Ir3La8Te4Se (R-3m, #166) by r²SCAN+rVV10 => plasma frequency 2.25 eV, rms Fermi velocity 2.96 ×10⁵ m/s, resistivity times mean free path 31.3 ×10⁻¹⁶ Ω m², lowest plasma frequency 1.89 eV, highest plasma frequency 2.84 eV, resistivity times mean free path along best axis 22.1 ×10⁻¹⁶ Ω m²
chromium cobalt zinc nitride (CrCo2ZnN) (P4/mmm, #123) by r²SCAN => plasma frequency 3.00 eV, rms Fermi velocity 2.77 ×10⁵ m/s, resistivity times mean free path 17.7 ×10⁻¹⁶ Ω m², lowest plasma frequency 2.28 eV, highest plasma frequency 4.08 eV, resistivity times mean free path along best axis 9.07 ×10⁻¹⁶ Ω m²
Pd-Au-Bi compound Pd9AuBi2 (P4/mmm, #123) by r²SCAN => plasma frequency 2.47 eV, rms Fermi velocity 2.60 ×10⁵ m/s, resistivity times mean free path 25.1 ×10⁻¹⁶ Ω m², lowest plasma frequency 2.16 eV, highest plasma frequency 2.61 eV, resistivity times mean free path along best axis 23.8 ×10⁻¹⁶ Ω m²
calcium palladium oxide (CaPd3O4) (Pm-3n, #223) by r²SCAN => plasma frequency 1.03 eV, rms Fermi velocity 1.91 ×10⁵ m/s, resistivity times mean free path 103 ×10⁻¹⁶ Ω m²